compound	space group	system	theory	formation energy per atom [eV/atom]
BaSrPb4	P21/m	2 + 2 superlattice	DFT (r2SCAN)	-0.59
TiIr2Cu	P4/mmm	-	DFT (PBEsol)	-0.52
Fe3CoAl2In2	P4mm	(2+2) SL	DFT (PBEsol)	-0.08
Hf3Au	P4/mmm	-	DFT (r2SCAN)	-0.31